At the rVV10 level, trigonal BiTeF [P3m1] (uniaxially strained by -0.8% along [112̄0]) (remark: doubtful: it relaxed to a cell whose proportions differ from the given one's by over 8%) shows a V/N of 25.8 Å³/atom.

At the DFT (PBEsol) level, rhombohedral NiPtCoSi₃ [R3m] shows a stiffness matrix element C33 of 226.8 GPa, a stiffness matrix element C44 of 59.87 GPa, a ν_VRH of 0.399, an aggregate compressional wave velocity VP of 5.400 km s⁻¹, a vt (polycrystal) of 2.216 km s⁻¹ and an elastic Debye temperature θD of 314.4 K.

According to HSE06 hybrid DFT, rhombohedral Ge₅SSe₂Te₂ [R3m] (under biaxial strain of -1% in the (0001) plane) has a V/N of 24.2 Å³/atom.

According to HISS, cubic Hg₄Ce₃Sr [Im3̄m] has a magnetic moment of 0.43 Bohr magnetons per atom.

According to DFT (PBEsol), orthorhombic ordered Zr₀.₂₅Ti₀.₇₅C [Pmmm] has a near-Fermi-level density of states (DOS, window half-width ≈ 0.2 eV) of 0.157 states/eV per atom.

At the MACE-MPA-0 (machine-learned potential) level, triclinic W₂CuYO₈ [P1̄] shows a lowest optical phonon frequency at Γ (imaginary shown as negative) of 56.82 cm⁻¹.

At the HSE06 hybrid DFT level, rhombohedral PbSrF₆ [R3̄] (remark: without LO-TO splitting) shows a highest optical phonon frequency at Γ of 574 cm⁻¹.

According to HISS, hexagonal Ni₅Fe [P6̄2m] has a computed bandgap energy of 0.00 eV.